First-principles data

Q: What does PBE give for Zn2SSe (P-4m2) (uniaxially strained by +1.2% along [001])?
A: The energy relative to the unstrained cell is 0.409 meV/atom and the uniaxial stress, positive in tension is 0.630 GPa.

Q: What does MACE-MPA-0+D3(BJ) (machine-learned potential) give for tetragonal lithium indium oxide (-3% (001) biaxial strain)?
A: The energy relative to the unstrained cell is 17.30 meV/atom and the mean in-plane stress, positive in tension is -8.689 GPa.

Q: What does PET-OMat-S (machine-learned potential) give for KCaCO3F (P-6m2) (-2.4% (0001) biaxial strain)?
A: The energy relative to the unstrained cell is 6.567 meV/atom and the mean in-plane stress, positive in tension is -3.131 GPa.

Q: What does PBE give for rhombohedral BaTiO3 (R3m) (+2% biaxial strain in the (0001) plane, other dimensions held)?
A: The energy relative to the unstrained cell is 8.259 meV/atom and the mean in-plane stress, positive in tension is 4.914 GPa.